First-principles data

C4H5NO4²⁻ in water (singlet; ligand, in any protonation state: iminodiacetate) was studied in ωB97M-V/SMD//B3LYP-D4 with no outer waters, where its HOMO energy level (E_HOMO) equals -8.408 eV, its E(LUMO) (may correspond to a diffuse state) equals 1.135 eV, its ΔG_solv (implicit solvent) equals -835.2 kJ mol⁻¹ and its electric dipole moment with respect to the center of mass equals 6.01 D.